Simulation summary

ZnSrAsF, (100)-cut slab, t ≈ 8 Å, outermost As atoms replaced with P
functional: HSEsol
calculated direct gap Eg,dir: 1.811 eV

In2Ag6Ni3 (C2/m, No. 12)
functional: PBEsol
near-Fermi-level density of states (DOS, window half-width ≈ 0.4 eV): 0.536 states/eV per atom

SrPtGa3 (C2/c)
functional: r2SCAN+D3(BJ)
near-Fermi-level density of states (DOS, window half-width ≈ 0.4 eV): 0.308 states/eV per atom

Co8WTa3 (P3m1, No. 156), neutral point defect V_Ta (next to 12 Co, 3 Ta and 1 W), relative to the pure elements, supercell of 36 atoms
functional: r2SCAN
remark: doubtful
formation energy: -0.18 eV

Ru4Ta3Sc (P4/mmm, No. 123)
functional: r2SCAN
near-Fermi-level density of states (DOS, window half-width ≈ 0.4 eV): 0.889 states/eV per atom

BaMnFeAs2 (I-4m2), (100) surface, 7.9 Å film
functional: PBEsol
remark: doubtful
near-Fermi-level density of states (DOS, window half-width ≈ 0.2 eV): 0.687 states/eV per atom
spin polarization P close to the Fermi level: -5.57 %
largest local magnetic moment (spin contribution): 3.280 μ_B

Ag2LaMg (10-10) surface (P63/mmc, No. 194), film 4.2 angstroms in thickness
functional: PBEsol
near-Fermi-level density of states (DOS, window half-width ≈ 0.2 eV): 0.931 states/eV per atom

Sr4As2Te (Fd-3m, No. 227)
functional: r2SCAN+D4
mean high-frequency relative permittivity: 4.890
static refractive index n(0) averaged over directions: 2.211
optical anisotropy Δn (ne − no): 0.000

Al2Ga3In2P7 (R3m, No. 160), point defect Ge_Al (site 1 of 2), Ge doping level: 16.7%
functional: HSE06
calculated HOMO-LUMO gap: 0.000 eV
largest local magnetic moment (spin contribution): 0.132 μ_B

Ga3InTeSe3 (Cm, No. 8), 2D sheet, layer number N = 1
functional: rVV10
remark: doubtful
EA: 4.65 eV

AlIrMnNb (F-43m, No. 216), point defect Ga_Al, Ga doping level: 25%
functional: PBEsol
remark: doubtful: the average over energy may be far from the value at the Fermi level itself, and can even change the other way
near-Fermi-level density of states (DOS, window half-width ≈ 0.4 eV): 0.302 states/eV per atom

La6SiP2S3 (C2/m, No. 12), neutral point defect Si_i, relative to the pure elements, supercell of 36 atoms
functional: r2SCAN
formation energy: 1.57 eV

AlZnPdBa (R3m, No. 160)
functional: r2SCAN
near-Fermi-level density of states (DOS, window half-width ≈ 0.2 eV): 0.641 states/eV per atom
Fermi-surface average of vF: 5.254 10⁵ m/s

AuCuCs2Cl6 (100) surface (I4/mmm, No. 139), film 10.7 angstroms in thickness
functional: r2SCAN+SOC
surface energy σ: 0.15 J/m²

NiCu4Si2S7 (P1, No. 1)
functional: EV93
near-Fermi-level density of states (DOS, window half-width ≈ 0.4 eV): 0.418 states/eV per atom
spin polarization P close to the Fermi level: -23.67 %
largest local magnetic moment (spin contribution): 0.916 μ_B

AgInSn (R3m), (11-20) surface, 5.0 Å film
functional: HSE06
calculated band gap: 0.00 eV